DFT results

Calculations on monoclinic HfFe₅Sn₂Ge₂ (Cm, monoclinic) (under biaxial strain of +3% in the (100) plane) with GGA-PBE yield a D(E) averaged from about 0.2 eV below to about 0.2 eV above E_F of 0.743 states/eV per atom, a spin polarization near the Fermi level of -30.11 %, a largest local magnetic moment (spin contribution) of 2.503 Bohr magnetons, a total energy per atom referenced to zero strain of 18.64 meV atom⁻¹ and an average in-plane normal stress (+ tensile, − compressive) of 5.552 GPa.

Calculations on orthorhombic KTiSSe (Pmm2, orthorhombic) with LDA yield a D(E) averaged from about 0.2 eV below to about 0.2 eV above E_F of 0.750 states/eV per atom, a mean Fermi speed of 1.342 10⁵ m/s, a spin polarization near the Fermi level of 61.82 % and a largest local magnetic moment (spin contribution) of 0.652 Bohr magnetons.

With rev-vdW-DF2, we obtain for tetragonal PbCr₂GeO₆ (P4mm, tetragonal) a D(E) averaged from about 0.2 eV below to about 0.2 eV above E_F of 0.408 states/eV per atom, a spin polarization near the Fermi level of 100 % and a largest local magnetic moment (spin contribution) of 2.107 Bohr magnetons.

Calculations on cubic PdAg₂Sn (Fm-3m, cubic) (lattice fixed to that of PdNi₂Sn) with RPBE yield a D(E) averaged from about 0.2 eV below to about 0.2 eV above E_F of 0.283 states/eV per atom and a mean Fermi speed of 11.44 10⁵ m/s.

Calculations on orthorhombic Mn₅NiSnGe (Amm2, orthorhombic) with GGA-PBE yield a D(E) averaged from about 0.2 eV below to about 0.2 eV above E_F of 0.847 states/eV per atom, a spin polarization near the Fermi level of 7.89 % and a largest local magnetic moment (spin contribution) of 2.039 Bohr magnetons.

Calculations on trigonal Al₂B₂N₃Sb (P3m1, trigonal) (5 GPa) with RPBE yield a D(E) averaged from about 0.2 eV below to about 0.2 eV above E_F of 0.181 states/eV per atom.

Calculations on tetragonal TiMoAgCu₂ (I4mm, tetragonal) with rev-vdW-DF2 yield a D(E) averaged from about 0.2 eV below to about 0.2 eV above E_F of 0.939 states/eV per atom.

With rev-vdW-DF2, we obtain for SbVS4 (P-6m2) a D(E) averaged from about 0.2 eV below to about 0.2 eV above E_F of 0.551 states/eV per atom, a spin polarization near the Fermi level of -27.96 % and a largest local magnetic moment (spin contribution) of 0.737 Bohr magnetons.

With GGA-PBEsol, we obtain for orthorhombic TiTaSi₄ (Amm2, orthorhombic) a D(E) averaged from about 0.2 eV below to about 0.2 eV above E_F of 0.433 states/eV per atom.

Calculations on trigonal Ti₃Nb₃C₄ (P-3m1, trigonal) (5 GPa) with GGA-PBE yield a D(E) averaged from about 0.2 eV below to about 0.2 eV above E_F of 0.443 states/eV per atom.

Calculations on monoclinic Ni₃Al₄ (C2/m, monoclinic) with vdW-DF-cx yield a D(E) averaged from about 0.2 eV below to about 0.2 eV above E_F of 0.494 states/eV per atom.

Calculations on cubic SbAs (antimony arsenide) (Pm-3m, cubic) with GGA-PBE (remark: doubtful) yield a D(E) averaged from about 0.2 eV below to about 0.2 eV above E_F of 0.674 states/eV per atom and a mean Fermi speed of 11.18 10⁵ m/s.

Calculations on orthorhombic SrTiSi₂ (Pmc2₁, orthorhombic) (2 GPa) with PW91 yield a D(E) averaged from about 0.2 eV below to about 0.2 eV above E_F of 0.831 states/eV per atom.

Calculations on LiMgPt4 (P-6) with LAK yield a D(E) averaged from about 0.2 eV below to about 0.2 eV above E_F of 0.429 states/eV per atom.

With GGA-PBEsol, we obtain for monoclinic HfNb₃Si₄ (Pm, monoclinic) (+2.4% [100] uniaxial strain, lateral dimensions fixed) a D(E) averaged from about 0.2 eV below to about 0.2 eV above E_F of 0.536 states/eV per atom.

Calculations on cubic LiIn (Pm-3m, cubic) with GGA-PBE (remark: doubtful) yield a D(E) averaged from about 0.2 eV below to about 0.2 eV above E_F of 0.316 states/eV per atom and a mean Fermi speed of 12.18 10⁵ m/s.

With GGA-PBE, we obtain for tetragonal Fe₅Co₂PdNi₂ (P4/mmm, tetragonal) (+1.5% [001] uniaxial strain, lateral dimensions fixed) a D(E) averaged from about 0.2 eV below to about 0.2 eV above E_F of 1.192 states/eV per atom, a spin polarization near the Fermi level of -74.78 %, a largest local magnetic moment (spin contribution) of 2.896 Bohr magnetons and a uniaxial stress (tension positive) of 2.962 GPa.

With LDA, we obtain for tetragonal AuGaO₂ (P4mm, tetragonal) a D(E) averaged from about 0.2 eV below to about 0.2 eV above E_F of 0.404 states/eV per atom.

Calculations on trigonal MoWCrN₃ (P3m1, trigonal) with LDA yield a D(E) averaged from about 0.2 eV below to about 0.2 eV above E_F of 0.693 states/eV per atom.

With GGA-PBEsol, we obtain for Ag2CuSn (Pmn21) (-1% biaxial strain in the (001) plane) a D(E) averaged from about 0.2 eV below to about 0.2 eV above E_F of 0.263 states/eV per atom, a total energy per atom referenced to zero strain of 1.354 meV atom⁻¹ and an average in-plane normal stress (+ tensile, − compressive) of -1.251 GPa.

With r²SCAN, we obtain for MgTi2P2Cl2 (Cm) a D(E) averaged from about 0.2 eV below to about 0.2 eV above E_F of 0.694 states/eV per atom.

With MS2, we obtain for tetragonal NdOCl (neodymium oxychloride) (P4/nmm, tetragonal) a D(E) averaged from about 0.2 eV below to about 0.2 eV above E_F of 1.327 states/eV per atom, a spin polarization near the Fermi level of 100 % and a largest local magnetic moment (spin contribution) of 2.704 Bohr magnetons.

With WC, we obtain for tetragonal MoTiTe₄ (P4/mmm, tetragonal) (under biaxial strain of -1.5% in the (001) plane) a D(E) averaged from about 0.2 eV below to about 0.2 eV above E_F of 1.155 states/eV per atom, a spin polarization near the Fermi level of -0.86 % and a largest local magnetic moment (spin contribution) of 1.150 Bohr magnetons.

Calculations on eta carbide (Fe₂C) (under biaxial strain of +3% in the (100) plane) with GGA-PBEsol yield a D(E) averaged from about 0.2 eV below to about 0.2 eV above E_F of 0.807 states/eV per atom, a spin polarization near the Fermi level of -55.15 %, a largest local magnetic moment (spin contribution) of 1.695 Bohr magnetons and an average in-plane normal stress (+ tensile, − compressive) of 8.765 GPa.